At the r2SCAN+U level, Gd2FeSbO7 in Imma, orthorhombic shows an electron density-of-states effective mass of 2.6 m_e, an effective density of states in the conduction band at 300 K of 1e+20 per cm³, an energy separation to the next conduction band of the same spin of 0.26 eV, an effective mass of a hole (m*_h) of 2.7 m_e, a density-of-states mass m_d* for holes of 5.0 m_e and a VB effective density of states at 300 K of 2.8e+20 per cm³.